Crystal  Symmetry  Case  Theory  Remark  Result
Cd2Zn2SeTe3  R3m  -  Stillinger-Weber (force field)  -  mean atomic volume 29.5 Å^3/atom
C$_2$CrTi  R$\bar{3}$m  -  GGA-PBE  doubtful  cell length a 2.960 Å; c lattice constant 14.57 Å; mass per unit volume 5.582 g/cc; nearest-neighbor distance averaged over all atoms 2.079 Å
ordered Ga$_{0.5}$Al$_{0.5}$P  P3m1  -1% strain applied along the [1$\bar{1}$00] axis  GFN1-xTB (tight binding)  -  E$_{strained}$ − E$_{unstrained}$ 0.702 meV atom⁻¹; σ (uniaxial, tension positive) -1.031 GPa
Ba$_6$GeN$_2$Te  P$\bar{6}$m2  -  PET-MAD-S 1.6 (machine-learned potential)  -  mean atomic volume 32.5 Å^3/atom